First-principles data

the reaction RhO(chd)* → RhO* + chd* on Rh(100), chd: 1,3-cyclohexadiene by optB88-vdW//rev-vdW-DF2 (remark: this method puts whole depositions too far uphill) -> reaction energy E$_{rxn}$, non-interacting separate adsorbates -0.04 eV
elementary step Ir(cyclo[CCH$_{2}$CH$_{2}$CHCHCH$_{2}$CH$_{2}$CH])(MeCp)(ads) → Ir(MeCp)(ads) + cyclo[CCH$_{2}$CH$_{2}$CHCHCH$_{2}$CH$_{2}$CH](ads) on Ir(100) by r2SCAN+rVV10//rev-vdW-DF2 (remark: this method puts whole depositions too far uphill; an adsorbate's ring lies on the surface, and has nearly left its metal) -> reaction energy E$_{rxn}$, non-interacting separate adsorbates -0.45 eV